Simulation summary

otherwise clean GaP(110), reaction H* + H* → H2(g) (recombinative desorption) at two bonded surface atoms (Ga-H and P-H), periodic cell with a 1.25 nm² cross section
functional: r2SCAN+rVV10
remark: charges from the smooth valence density
net charge on the reacting P atom from Bader analysis of the transition state: -0.71 e
net charge on the reacting Ga atom from Bader analysis of the transition state: 0.88 e